Calculated properties

[DD-PBE0] V_O defect in amorphous In-Ga oxide, In/Ga = 3/1, model 5 (180 atoms/cell) (remark: a learned potential made the glass; not checked against measurements; corrected for the glass's own relaxation): long-range migration enthalpy E_m from the ground-state site, q = +2 = 1.65 eV